First-principles data

unmodified tungsten (110), ordered monolayer of the thiol C6H5F9S (R-SH → RS* + ½ H2, R = 1H,1H,2H,2H-perfluorohexyl), molecular coverage 3.54 nm⁻², 1 per periodic cell / optB88-vdW on rev-vdW-DF2 geometries (remark: not checked against measurements) / reaction energy per molecule (from the uncoated surface and the gas, negative if favourable): -2.91 eV
bare Cu(111), ordered monolayer of the sulfonic acid C12H26O3S (R-SO3H → RSO3* + ½ H2, R = dodecyl), 5.21 molecules per nm², 2 per cell / r2SCAN+rVV10 on rev-vdW-DF2 geometries (remark: not checked against measurements) / reaction energy per molecule (from the uncoated surface and the gas, negative if favourable): -2.19 eV / work function of the uncoated surface: 4.95 eV
α-quartz SiO2(0001) with a surface concentration of geminal silanols of 9.7 × 10¹⁴ cm⁻², ordered monolayer of the aminosilane C14H16F17NSi (O-H* + R-SiMe2(NMe2) → O-SiMe2R* + HNMe2, R = 1H,1H,2H,2H-perfluorodecyl), molecular coverage 3.25 nm⁻², 2 per periodic cell / optB88-vdW on rev-vdW-DF2 geometries (remark: not checked against measurements) / reaction energy per molecule (from the uncoated surface and the gas, negative if favourable): -0.63 eV
unmodified molybdenum (110), ordered monolayer of the sulfonic acid C4H10O3S (R-SO3H → RSO3* + ½ H2, R = butyl), molecular coverage 4.09 nm⁻², 2 per periodic cell / optB88-vdW on rev-vdW-DF2 geometries (remark: not checked against measurements) / reaction energy per molecule (from the uncoated surface and the gas, negative if favourable): -3.00 eV